DFT results

TPSS run on tetragonal ordered Cd₀.₂₅Zn₀.₇₅O [I4̄2m] finished: volume = 13.1 Å³/atom
GFN1-xTB (tight binding) run on monoclinic Pb₂SiSe₄ [P2₁/c], +0.75% biaxial strain in the (001) plane finished: energy relative to the unstrained cell = 0.291 meV/atom, mean in-plane stress, positive in tension = 0.281 GPa
PBE run on hexagonal MoRe₆Co [P6̄m2] (remark: doubtful: it includes the strain energy of another functional's geometry) finished: formation energy = 0.08 eV/atom
PBEsol run on ScInAl2O6 [R3] finished: hole mass (harmonic mean over directions) = 1.984 m_e, shear modulus (Hill average) = 101.2 GPa, Young's modulus (Hill average) = 257.0 GPa, elastic constant C11 = 377.2 GPa, elastic constant C12 = 167.2 GPa
PBEsol run on tetragonal ordered Zr₀.₇₅Ti₀.₂₅O₂ [I4̄2m], -2% biaxial strain in the (110) plane finished: volume = 10.8 Å³/atom
PBE run on Al3ScN4 [P-43m], -0.8% uniaxial strain along [110] finished: density = 3.259 g/cm³, mean distance to the nearest neighbour = 1.944 Å, shortest distance from N to its first shell of neighbours = 1.926 Å, longest distance from N to its first shell of neighbours = 2.061 Å, mean transverse strain = 0.233 %
PBE+D3(BJ)-ATM run on cubic Au₃NbSe₄ [P4̄3m] (remark: without LO-TO splitting) finished: highest zone-center phonon = 256 cm-1
MACE-MPA-0 (machine-learned potential) run on MoVB2 [I41md] (remark: without LO-TO splitting) finished: highest zone-center phonon = 631 cm-1